| compound | space group | system | functional | result |
|---|---|---|---|---|
| tetragonal BaLaRu₂Ge₂ | P4mm | - | MS-B86bl | density of states within about 0.4 eV of the Fermi level 0.628 states/eV per atom |
| Rb2TiBr4I2 | C2/m | (001) surface, 12.4 Å film | DFT-r2SCAN | computed band gap 1.5 eV |